Relaxed structures from a DFT study of anatase TiO2 with 1 Bi for Ti and 1 F for O in 16 formula units; lowest arrangement found, stress-free

They can include metastable forms, forms that only their symmetry keeps from distorting, and reference structures, such as a clean host or a free molecule. Many lattices were held, and may come from another functional. Learned potentials proposed many of the starting structures, and made any amorphous part.

A crystal, started in the anatase structure (1 Bi, 1 F, 31 O and 15 Ti atoms), loosely relaxed in PBEsol with the lattice free:
48
Lattice="7.557 -0.0017 -0.0038 -0.0017 7.6008 0.0133 -0.0069 0.0159 9.8687" pbc="T T T"
Ti 0 0.056 0.02
Ti 3.763 0.051 0.012
Ti 3.761 3.777 0.013
Ti 7.552 3.768 0.014
O 7.489 5.698 0.348
O 3.813 5.7 0.351
O 0.03 1.904 0.477
O 3.735 1.904 0.473
O 3.774 0.02 2.006
O 7.555 0.019 2.008
O 3.772 3.78 2.013
O 7.553 3.778 2.015
F 1.871 5.701 2.154
Ti 3.821 5.697 2.258
Ti 7.476 5.694 2.252
Ti 0.013 1.899 2.502
Ti 3.776 1.899 2.49
O 5.651 5.697 2.584
O 1.901 1.898 2.957
O 5.668 1.893 2.981
O 0.293 5.704 4.189
O 3.425 5.704 4.176
O 0.029 1.904 4.495
O 3.776 1.904 4.519
Bi 5.645 5.705 4.933
Ti 1.884 1.904 4.989
Ti 5.663 1.901 4.989
Ti 1.86 5.706 5.13
O 1.886 0.024 5.479
O 1.884 3.786 5.485
O 5.782 0.17 5.612
O 5.779 3.637 5.594
O 1.882 1.903 7.021
O 1.843 5.705 7.04
O 5.56 1.893 7.214
O 5.633 5.71 7.221
Ti 1.876 0.034 7.475
Ti 5.65 3.664 7.547
Ti 1.872 3.767 7.477
Ti 5.657 7.537 7.562
O 0.005 0.043 7.922
O 0 3.762 7.923
O 3.736 3.81 7.913
O 3.735 7.604 7.926
O 1.874 0.026 9.482
O 5.653 0.081 9.519
O 5.65 3.733 9.523
O 1.871 3.81 9.483

A crystal, started in the anatase structure (BiTi15O31F), relaxed in PBEsol with the lattice free:
{"group": "Pm", "cell": {"a": 7.57, "b": 7.572, "c": 9.927, "beta": 90.24}, "sites": [["Bi", "1b", 0.2505, 0.5, 0.5037], ["F", "1a", 0.2504, 0, 0.2231], ["O", "1a", 0.251, 0, 0.7097], ["O", "1a", 0.5024, 0, 0.9586], ["O", "1a", 0.5036, 0, 0.5537], ["O", "1a", 0.7506, 0, 0.2945], ["O", "1a", 0.751, 0, 0.7083], ["O", "1a", 0.9953, 0, 0.9592], ["O", "1a", 0.9973, 0, 0.554], ["O", "1b", 0.0005, 0.5, 0.9658], ["O", "1b", 0.2497, 0.5, 0.7281], ["O", "1b", 0.2506, 0.5, 0.2623], ["O", "1b", 0.5004, 0.5, 0.9663], ["O", "1b", 0.5329, 0.5, 0.5678], ["O", "1b", 0.7515, 0.5, 0.2956], ["O", "1b", 0.7538, 0.5, 0.759], ["O", "1b", 0.9684, 0.5, 0.5709], ["O", "2c", 0.0017, 0.246, 0.8024], ["O", "2c", 0.2494, 0.2511, 0.0362], ["O", "2c", 0.2503, 0.2092, 0.4238], ["O", "2c", 0.501, 0.2464, 0.8018], ["O", "2c", 0.5025, 0.2489, 0.202], ["O", "2c", 0.7492, 0.2482, 0.0456], ["O", "2c", 0.7505, 0.2461, 0.4503], ["O", "2c", 0.9978, 0.2487, 0.2018], ["Ti", "1a", 0.2505, 0, 0.5174], ["Ti", "1a", 0.5058, 0, 0.7572], ["Ti", "1a", 0.7503, 0, 0.5025], ["Ti", "1a", 0.9968, 0, 0.757], ["Ti", "1b", 0.0083, 0.5, 0.7679], ["Ti", "1b", 0.5233, 0.5, 0.7671], ["Ti", "1b", 0.751, 0.5, 0.4888], ["Ti", "2c", 0.2507, 0.2587, 0.2295], ["Ti", "2c", 0.5011, 0.2493, 0.9993], ["Ti", "2c", 0.7503, 0.2454, 0.2477], ["Ti", "2c", 0.9945, 0.2484, 0.0002]]}

A crystal, started in the anatase structure (1 Bi, 1 F, 31 O and 15 Ti atoms), relaxed in r2SCAN+rVV10 with the lattice free:
48
Lattice="7.5624 -0.0017 0.0071 -0.0018 7.6049 0.0121 0.0083 0.0138 9.8504" pbc="T T T"
Ti 3.734 0.051 0.009
Ti 7.532 0.056 0.023
Ti 3.732 3.779 0.011
Ti 7.528 3.769 0.022
O 3.788 5.704 0.344
O 7.45 5.702 0.349
O 0.007 1.905 0.47
O 3.701 1.905 0.466
O 3.74 0.02 2.003
O 7.531 0.018 2.016
O 3.739 3.784 2.01
O 7.528 3.782 2.022
F 1.83 5.703 2.135
Ti 3.782 5.703 2.254
Ti 7.438 5.7 2.257
Ti 3.752 1.902 2.485
Ti 7.544 1.899 2.505
O 5.613 5.702 2.577
O 1.877 1.901 2.949
O 5.644 1.895 2.971
O 0.235 5.706 4.184
O 3.371 5.705 4.16
O 3.755 1.904 4.52
O 7.563 1.899 4.493
Bi 5.597 5.703 4.93
Ti 1.86 1.903 4.975
Ti 5.643 1.899 4.997
Ti 1.811 5.707 5.113
O 1.851 0.021 5.462
O 1.847 3.787 5.467
O 5.777 0.159 5.595
O 5.781 3.642 5.582
O 1.882 1.903 7.011
O 1.821 5.706 7.026
O 5.54 1.894 7.187
O 5.639 5.71 7.219
Ti 1.866 0.033 7.457
Ti 5.646 3.677 7.534
Ti 1.861 3.768 7.459
Ti 5.653 7.549 7.546
O 7.552 0.055 7.906
O 7.549 3.747 7.908
O 3.727 3.817 7.89
O 3.725 7.599 7.901
O 1.859 0.017 9.463
O 5.641 0.088 9.505
O 5.638 3.724 9.509
O 1.857 3.818 9.464

A crystal, started in the anatase structure (1 Bi, 1 F, 31 O and 15 Ti atoms), relaxed in LDA with the lattice free:
48
Lattice="7.4951 -0.0015 -0.0015 -0.0017 7.5241 0.005 -0.0028 0.0044 9.7938" pbc="T T T"
Ti 3.697 0.037 0.003
Ti 7.459 0.043 0.013
Ti 3.695 3.726 0.004
Ti 7.457 3.716 0.013
O 3.751 5.639 0.329
O 7.374 5.638 0.329
O 0.005 1.878 0.471
O 3.663 1.878 0.463
O 3.709 0.017 1.985
O 7.463 0.014 1.995
O 3.709 3.737 1.988
O 7.461 3.736 1.997
F 1.809 5.639 2.105
Ti 3.738 5.639 2.23
Ti 7.371 5.637 2.227
Ti 3.729 1.877 2.472
Ti 7.477 1.875 2.488
O 5.559 5.638 2.557
O 1.866 1.877 2.938
O 5.597 1.874 2.954
O 0.232 5.64 4.145
O 3.331 5.64 4.118
O 0.008 1.875 4.456
O 3.732 1.878 4.495
Ti 1.844 1.877 4.943
Bi 5.544 5.636 4.879
Ti 5.596 1.874 4.982
Ti 1.788 5.64 5.081
O 1.838 0.013 5.433
O 1.836 3.743 5.435
O 5.805 0.143 5.558
O 5.807 3.606 5.553
O 1.846 1.877 6.965
O 1.775 5.639 6.984
O 5.421 1.872 7.091
O 5.543 5.638 7.161
Ti 1.83 0.027 7.415
Ti 1.827 3.725 7.416
Ti 5.579 3.688 7.479
Ti 5.581 7.51 7.484
O 3.676 3.773 7.841
O 3.675 7.508 7.845
O 7.464 0.056 7.855
O 7.462 3.694 7.856
O 5.575 0.088 9.436
O 5.573 3.666 9.438
O 1.825 3.764 9.404
O 1.825 7.525 9.408
